| Formula | Symmetry | System | lab value | Functional | Calculated direct band gap [eV] |
|---|---|---|---|---|---|
| WMoO₆ | #4 | uniaxial ε_[010] = +3%, ε_⊥ = 0 | - | PBE0@PBE | 3.648 |
| SnSi₄Ge₅ | #8 | uniaxial strain ∥ [001]: -1% | - | DFT-PBEsol | 0.508 |
| antifluorite Rb₂S | #225 | - | - | GW (G0W0 from LDA) | 3.812 |
| zinc-blende ZnS | F-43m | - | band gap = 3.7 eV (sphalerite, 0 K) | GW (G0W0 from PBE) | 3.335 |